First-principles data

monoclinic ZrHf₂Ba₂O₈ (space group C2/m, no. 12) by r²SCAN => mean interatomic distance between hafnium and its 6 nearest neighbouring atoms 2.106 Å, mean interatomic distance between zirconium and its 6 nearest neighbouring atoms 2.109 Å
monoclinic Ti₃HfS₂Se₄Te₂ (space group Cm, no. 8) by r2SCAN+D3(BJ) => mean interatomic distance between hafnium and its 6 nearest neighbouring atoms 2.675 Å, mean interatomic distance between titanium and its 6 nearest neighbouring atoms 2.576 Å